With r²SCAN, we obtain for a random alloy of Lu2Ru0.5Sn1.5O7 [Fd-3m] an average magnitude of the local Ru spin moment (atomic spheres) of 1.23 Bohr magnetons.